[DD-PBE0 on HSE06 geometries] anatase TiO2 (space group I41/amd), Ni on Ti's site, charge -1, spin 1/2, about D2d symmetry, nucleus: Ti with 6 O at 1.93 to 2.03 Å, 2.99 Å from the atom with the most spin, mean of 4 alike (remark: not checked against measurements): nuclear quadrupole coupling constant CQ of ⁴⁷Ti = -4.64 MHz
[PBEsol on HSE06 geometries] monoclinic ZrO2 (space group P21/c), Ti on Zr's site next to interstitial O, charge +1, spin 1/2, about C1 symmetry, nucleus: Ti with 7 O at 1.87 to 2.35 Å, part of the defect, 2.98 Å from the atom with the most spin (remark: not checked against measurements): nuclear quadrupole coupling constant CQ of ⁴⁷Ti = 16.2 MHz
[r²SCAN on HSE06 geometries] wurtzite AlN (space group P63mc), Be on Al's site next to Ti on Al's site, charge -1, spin 1/2, about Cs symmetry, nucleus: Ti with 5 N at 1.91 to 2.74 Å, part of the defect and with the most spin (remark: not checked against measurements): nuclear quadrupole coupling constant CQ of ⁴⁷Ti = 28.8 MHz
[HSE06] HfSiO4 (space group I41/amd), Ti on Hf's site, charge -2, spin 1, about Cs symmetry, nucleus: Ti with 8 O at 2.12 to 2.71 Å, part of the defect and with the most spin (remark: not checked against measurements): nuclear quadrupole coupling constant CQ of ⁴⁷Ti = -42.1 MHz, quadrupolar asymmetry parameter ηQ = 0.86
[r²SCAN on HSE06 geometries] tetragonal SrTiO3, palladium-on-titanium substitution, charge -2, spin 1, about Ci symmetry, nucleus: Ti with 6 O at 1.80 to 2.02 Å, 3.89 Å from the atom with the most spin, mean of 2 alike (remark: not checked against measurements; some of the distortion may be the host's own): nuclear quadrupole coupling constant CQ of ⁴⁷Ti = -27.2 MHz